First-principles data

When Ga substituting for Ge in TaW4Ge2Si8 in I4/mmm (25% Ga) is calculated with AM05, the density of states within about 0.4 eV of the Fermi level is 0.194 states/eV per atom.
When the (100) face of NaBaAgSnSe4 in I-4 (7.4 Å thick film) is calculated with N12-SX, the ionization potential is 5.8 eV.
When the (001) face of plutonium monoantimonide (PuSb) in Fm-3m (9.2 Å thick film) is calculated with SevenNet-l3i5 (machine-learned potential), the surface energy is 0.4 J/m².
When a neutral Cs interstitial (Cs(i)) in Cs3CdCl5 in I4/mcm (36-atom simulation cell, with respect to the elemental phases) is calculated with r²SCAN+D4 (remark: doubtful: it includes the strain energy of another functional's geometry), the defect formation energy is 0.3 eV.